First-principles data

crystal & system & method & remark & E_rel of the initial state (ref. neutral DB alone, H2(g) and one hole at the Si VB edge) [eV] \\
\hline
silicon dangling bond with three oxygen back bonds near the interface between SiO2 and Si(001) (model 2) & 2.6 Å into the amorphous SiO2 from interface 1, total charge +1, reaction: Si-H + H on an anion → bare Si + H2 & r2SCAN meta-GGA & one path at one site in one model; the reactants have a lower arrangement; the same calculation in HSE06 missed its lab check & -0.56 \\